Si-C scission in SiF<sub>3</sub>-CH<sub>2</sub>NH<sub>2</sub> by H<sub>3</sub>O⁺-mediated hydrolysis in water, modelling a low-k film before or after plasma exposure (explicit solvation by 3 further H2O, 1 mol dm⁻³ etchant, by an associative mechanism) was studied in ωB97M-V/C-PCM//B3LYP-D4 (remark: this method missed its lab check; the change with temperature is unreliable), where its log10 of the pseudo-first-order Eyring rate constant per bond in s⁻¹ at 80 °C and 1 mol/L etchant equals -6.1 and its log10 of the pseudo-first-order Eyring rate constant per bond in s⁻¹ at 160 °C and 1 mol/L etchant equals -2.7.
Within LC-ωPBE-D3(BJ)/SMD//B3LYP-D4, the aqueous cleavage of the Ge-Ge bond of GeH-Ge at a corner of a ten-atom cage cut from germanium and capped with H, as on a (111) face (a cluster model of germanium) by F⁻ (extra explicit H2O: 3, etchant: 1 mol/L, pathway: direct, no adduct) (remark: this method missed its lab check; the change with temperature is unreliable; ωB97M-V's barriers for Ge and SiGe are far above those from measured etch rates) is found to have a log10 of the pseudo-first-order Eyring rate constant per bond in s⁻¹ at 80 °C and 1 mol/L etchant of -15.0.